Crystal, Symmetry, Case, Method, Remark, Result
beta-Si3N4 (0001) with 6.0 OH and 6.0 NH groups per nm², -, "reaction O-H* + RuCpEt(CO)2 → O-RuEt(CO)2* + CpH (RuCpEt(CO)2 = dicarbonyl(cyclopentadienyl)(ethyl)ruthenium), cell footprint 1.50 nm²", r²SCAN+rVV10, not checked against measurements; the slab has a lower form, "reaction energy to the adsorbed products, relative to the separated reactants 0.30 eV; ΔE_rxn (separated reactants → separated products) 1.31 eV; desorption energy of the gaseous by-product 1.00 eV"
2×1 reconstruction of the clean Si(001) surface, -, "reaction Si2H6(g) → Si2H5* + H* (dissociative adsorption; Si2H5 goes to the Ge atom and H to the Si atom) at the two atoms of one dimer (bare Si and bare Ge), cell cross-section 2.36 nm² parallel to the surface", transition-state theory on HSE06-D3(BJ)//r²SCAN+rVV10, r2SCAN+rVV10 missed its lab check on barriers, "log10 k (s⁻¹) for barrier crossing from the adsorbed state, 800 °C 9.9; log10 k (s⁻¹) for barrier crossing from the adsorbed state, 1000 °C 10.2"
alpha-quartz SiO2, P3221, "C on Si's site next to F on O's site, charge +1, C1 symmetry", PBEsol at r²SCAN's lattice, -, mean separation of the defect's carbon atom from 3 neighbouring oxygen atoms 1.285 Å; F–Si bond length at the defect 1.598 Å
Al on Ga's site with added F near the interface of amorphous Al2O3 on amorphous InGaZnO4, -, 0.4 Å into the amorphous InGaZnO4 from interface 1, DFT-HSE06, one site in one model; includes a wider rearrangement of the stack; not checked against measurements, "F binding energy relative to interstitial F 6.3 Å into a-InGaZnO4, positive if bound, E_F at the VBM of a-InGaZnO4 2.49 eV; F dissociation energy to interstitial F 6.3 Å into a-InGaZnO4, E_F at mid-gap of a-InGaZnO4 1.18 eV; energy to release F to an interstitial site 6.3 Å into amorphous InGaZnO4, Fermi level at the CBM of amorphous InGaZnO4 0.09 eV"